DFT results

Calculations on adsorbed SiBr₄ on bare Mo(110) (coverage 0.89 per nm², reacted: split into SiBr (on Mo) and 3 × Br (on Mo), 3 Br-Si bonds opened) with vdW-DF2 yield a shortest bond from adsorbate Si to surface Mo of 2.50 angstrom.
With rev-vdW-DF2, we obtain for SiFI₂ adsorbate on Mo₃Si(110), Si-terminated a shortest Si–Mo bond length between adsorbate and surface of 2.46 angstrom, a minimum Si-Si bond length between adsorbate and surface of 2.92 angstrom, a shortest I–Mo bond length between adsorbate and surface of 2.97 angstrom, a d(F–Si) in the adsorbate of 1.62 angstrom and a longest Si-I bond length in the adsorbate of 2.68 angstrom.
Calculations on SiH₃OH adsorbate on Mo₅Si₃(110), Si-terminated with rev-vdW-DF2 yield a shortest Si–Mo bond length between adsorbate and surface of 2.55 angstrom, a shortest H–Mo bond length between adsorbate and surface of 1.78 angstrom, a d(O–H) in the adsorbate of 0.97 angstrom, a d(O–Si) in the adsorbate of 1.66 angstrom and a longest Si-H bond length in the adsorbate of 1.73 angstrom.